Calculated properties

With DD-PBE0 on HSE06 geometries, we obtain for Li on Al's site next to S on N's site in wurtzite AlN [P63mc] (charge +1, spin 1, about Cs symmetry, nucleus: Al with 4 N at 1.87 to 1.89 Å, 1.89 Å from the atom with the most spin, mean of 4 alike) (remark: the isotropic part lacks core polarization) an isotropic hyperfine parameter a for ²⁷Al of -13.9 MHz and an axial part b of the aluminum-27 hyperfine interaction (A∥ = A<sub>iso</sub> + 2b) of 0.43 MHz.